| crystal | system | method | remark | electron-impact total ionization cross section (TICS) at 8 eV [Å²] | electron-impact total ionization cross section (TICS) at 10 eV [Å²] | electron-impact total ionization cross section (TICS) at 12 eV [Å²] | electron-impact total ionization cross section (TICS) at 15 eV [Å²] | electron-impact total ionization cross section (TICS) at 20 eV [Å²] | electron-impact total ionization cross section (TICS) at 30 eV [Å²] |
|---|---|---|---|---|---|---|---|---|---|
| gaseous Al(tBu)2 | name: bis(tert-butyl)aluminium | binary-encounter-Bethe (BEB) theory on Hartree-Fock orbitals with an ωB97M-V threshold | not checked against measurements | 0.466 | 1.13 | 1.92 | 4.15 | 9.67 | 17.7 |
| gaseous Ru(acac)2(CO) | name: bis(acetylacetonato)(carbonyl)ruthenium | binary-encounter-Bethe (BEB) theory on Hartree-Fock orbitals with an ωB97M-V threshold | not checked against measurements; Hartree-Fock's electronic state may differ from DFT's | 0.150 | 0.707 | 1.73 | 3.99 | 10.4 | 21.4 |
| gaseous MoCpCl | name: chloro(cyclopentadienyl)molybdenum | binary-encounter-Bethe (BEB) theory on Hartree-Fock orbitals with an ωB97M-V threshold | not checked against measurements; Hartree-Fock's electronic state may differ from DFT's | 0.152 | 0.542 | 1.59 | 3.86 | 7.92 | 13.5 |
| gaseous Ta(OH)3 | name: trihydroxotantalum | binary-encounter-Bethe (BEB) theory on Hartree-Fock orbitals with an ωB97M-V threshold | not checked against measurements; Hartree-Fock's electronic state may differ from DFT's | 0.644 | 1.42 | 2.03 | 2.89 | 4.82 | 7.64 |